Calculated properties

crystal  symmetry  system  functional  remark  thermoelectric power at 900 K and a carrier density of 1e+18 cm⁻³ [μV K⁻¹]  thermoelectric power at 900 K and a carrier density of 1e+19 cm⁻³ [μV K⁻¹]  thermoelectric power at 900 K and a carrier density of 1e+20 cm⁻³ [μV K⁻¹]  thermoelectric power at 900 K and a carrier density of 1e+21 cm⁻³ [μV K⁻¹]
Cd(CH4N2S)2(SCN)2  P-1, triclinic  p-type transport  HSE06 + spin-orbit coupling  The holes are so heavy that they may hop rather than move in bands, which the calculation assumes  869  671  472  275